Mg3STe2 [P3m1] / HSE06 / theoretical lowest direct bandgap: 2.477 eV
epsilon-tantalum mononitride [#189], +1% uniaxial strain along [1-100] / r2SCAN / mean strain normal to the load axis: -0.249 %
triclinic C40H60N2O6 [#2], at 2 GPa / PET-OMAD-S+D3(BJ) (machine-learned potential) (remark: without LO-TO splitting) / highest optical phonon frequency at Γ: 3148 1/cm
tetragonal SnCo2Mn [#139] / BLYP (remark: not the ground state) / electronic density of states near the Fermi level (within about 0.4 eV): 0.767 states/eV per atom / largest on-site spin moment: 3.181 μ_B; vs measured: SnCo2Mn (L2_1, Fm-3m): ordered moment 3.6 μB (for Mn)
HfTaNb4B8 [C2/m] / rMS-RPBEl / electronic density of states near the Fermi level (within about 0.4 eV): 0.247 states/eV per atom
tetragonal Ga4ZnMn5 [#123] / SevenNet-0 (machine-learned potential) / formation energy from the elements: -0.11 eV atom⁻¹
hexagonal VNiSb2 [#194] / HSE06 / wavenumber of the lowest-lying optical phonon at the Brillouin zone centre (negative if imaginary): 81.71 1/cm
cubic PbRhTiLi [#216], on the lattice of LiZrRhPb / rVV10 / G_Hill: 23.89 GPa / E_Hill: 64.79 GPa / elastic modulus C11: 98.23 GPa / elastic modulus C12: 63.34 GPa / elastic modulus C44: 29.49 GPa
monoclinic ScBi2S4I [#12] / PET-MAD-S 1.6 (machine-learned potential) / wavenumber of the lowest-lying optical phonon at the Brillouin zone centre (negative if imaginary): 39.12 1/cm
trigonal Bi2RaO6 [#162] / HSE06 / formation energy from the elements: -1.33 eV atom⁻¹
tetragonal CdBa2Se2F2 [#115], +3.6% shear strain between [100] and [001] / Hartree-Fock / theoretical E_gap: 9.26 eV
rhombohedral AlGa3N3P [#160], -1% biaxial strain in the (0001) plane / evGW@r2SCAN / theoretical E_gap: 1.09 eV
trigonal SiSn [#164] / HSE06 / wavenumber of the lowest-lying optical phonon at the Brillouin zone centre (negative if imaginary): 49.66 1/cm
Ni2In [Pnma] / PET-OMat-S (machine-learned potential) (remark: without LO-TO splitting) / highest optical phonon frequency at Γ: 234 1/cm
Ti7Ru [I4/mmm] / HSE06 / theoretical E_gap: 0.00 eV
orthorhombic lanthanum(III) oxide (La2O3) [#62], +1% biaxial strain in the (100) plane / PET-OMat-S+D3(BJ) (machine-learned potential) / strain-induced change in total energy: 1.740 meV/atom / average in-plane stress (tensile positive): 1.795 GPa
tetragonal InCs2Cl5 [#123] / PET-OMat-S (machine-learned potential) / wavenumber of the lowest-lying optical phonon at the Brillouin zone centre (negative if imaginary): 31.61 1/cm
trigonal Al4Cu5Pt [#156], -3.6% biaxial strain in the (0001) plane / EAM (force field) / strain-induced change in total energy: 20.32 meV/atom / average in-plane stress (tensile positive): -6.736 GPa
tetragonal GaAlNi2Fe4 [#115] / r2SCAN-L / electronic density of states near the Fermi level (within about 0.2 eV): 0.429 states/eV per atom / spin polarization ratio near the Fermi energy: 3.72 % / largest on-site spin moment: 2.699 μ_B
ZrPdAuTl [F-43m] / PBEsol / V/N: 18.5 Å^3/atom
orthorhombic Cd4N2Se [#63] / r2SCAN / formation energy from the elements: 0.18 eV atom⁻¹
orthorhombic InAl3Au2Ag [#38], on the lattice of AgCu2Al3In / LDA / electronic density of states near the Fermi level (within about 0.4 eV): 0.353 states/eV per atom
trigonal Al6Se5S [#156] / GLLB-SC / theoretical E_gap: 2.53 eV
triclinic Ni12PtFeCo4 [#2], -1% uniaxial strain along [100] / MACE-MPA-0 (machine-learned potential) / strain-induced change in total energy: 0.972 meV/atom / uniaxial stress (+ tensile, − compressive): -2.757 GPa
trigonal Cd2SrP2 [#164] / MS2 (remark: doubtful: it includes the strain energy of another functional's geometry) / formation energy from the elements: -0.60 eV atom⁻¹
Li3AgH4Se4 [P2] / MS2 (remark: doubtful: it includes the strain energy of another functional's geometry) / formation energy from the elements: -0.52 eV atom⁻¹
tetragonal Ga2Ir2Fe2TiZr [#115] / PET-OMat-S (machine-learned potential) / V/N: 14.3 Å^3/atom
RuFeIr6 [P4/mmm] / r2SCAN / net magnetization: 0.00 μ_B/atom
tetragonal CuKCs4O2Se [#123] / PBEsol (remark: doubtful) / average ε_∞: 3.661 / direction-averaged n(0): 1.913
orthorhombic Ni5Pt2Mn [#65] / MACE-MPA-0 (machine-learned potential) / G_Hill: 91.73 GPa / E_Hill: 238.6 GPa / VRH Poisson's ratio: 0.300 / polycrystalline longitudinal sound velocity: 5.132 km s⁻¹ / transverse elastic wave velocity in the polycrystal: 2.741 km s⁻¹ / Debye temperature Θ_D from the average sound velocity: 392.2 K
monoclinic AgHSe [#9] / optB88-vdW / m_e*: 0.23 m0
orthorhombic Ni2Ru3Mo [#38] / PBEsol / theoretical E_gap: 0.00 eV